MoPt3S8 (space group C2/m) | PBEsol+DMFT (remark: not the ground state) | calculated E_gap: 0.00 eV
B1 Cl5 Ge1 H3 N1 Si1 (space group P2_1/m), pressure: 1 GPa | HSE06+D3 | calculated E_gap: 6.21 eV
H1 Li2 P1 S4 (space group P1), -2% uniaxial deformation along [100] | r²SCANh | calculated E_gap: 3.57 eV
F4 La2 Se2 Sr1 (space group I4/mmm) | r2SCAN | calculated E_gap: 1.88 eV
ordered AlP0.5Sb0.5 (space group I-42d), under uniaxial strain of -2.4% in the [100] direction, other dimensions fixed | MS1 | calculated E_gap: 1.57 eV
HfTiZr2Ni2Si6 (space group Cm) | PBEsol | calculated E_gap: 0.00 eV
Hf2 S4 Se6 Sn3 (space group P3m1), (0001)-plane biaxial strain: +1.5%, cell clamped out of plane | B3LYP | calculated E_gap: 1.69 eV
MgBe3Se4 (space group P-43m), -1.5% biaxial strain in the (001) plane | PBEsol+D3(BJ) | calculated E_gap: 2.49 eV
LuSiNO2 (space group Imma) | B1WC | calculated E_gap: 3.50 eV
Al2Se5 (space group C2/m), at 3 GPa | HSE06+D3 | calculated E_gap: 2.07 eV
Ir1 O1 Pb6 (space group P-31m) | PBEsol | calculated E_gap: 0.00 eV
Fe4 Mn1 Ni3 (space group Pmm2) | HSEsol (remark: doubtful: the cell isn't fully relaxed) | calculated E_gap: 0.00 eV
C4H6I2N2Zn (space group Cmcm) | HSE06+D3 | calculated E_gap: 5.10 eV
TaMnSe5 (space group P21/m), +1.5% uniaxial strain along [010], other dimensions held | HSE12s (remark: not the ground state) | calculated E_gap: 0.00 eV
ordered Mg2Si0.5Ge0.5O4 (space group F-43m), (001) in-plane biaxial strain of -1.5% | HSE06 | calculated E_gap: 6.14 eV
Be1 Pb1 Te4 Tl2 (space group Fmm2), with the lattice vectors of BeTl2GeTe4 | HSE06 | calculated E_gap: 0.00 eV